Simulation summary

Q: What does PBEsol give for the band of the bend of OH bonded to two Sn (the higher in wavenumber of 2 such; 6 modes per cell) on hydroxylated rutile SnO2(110), with 4.7 terminal OH and 4.7 bridging OH per nm² (1.3 nm² cell) (remark: such values missed their lab check in r2SCAN+rVV10)?
A: The intensity-weighted mean harmonic frequency is 1252 cm^-1.